First-principles data

Within DFT-LDA, a (0001) film of Cu2Sn3 (about 13 Å thick) is found to have a work function φ of 4.4 eV.

ZrNb₂VN₄ (space group #44) was studied in MACE-MPA-0 (machine-learned potential), where its minimum optical phonon frequency ω_min at the Γ point (imaginary modes negative) equals 97.87 cm-1.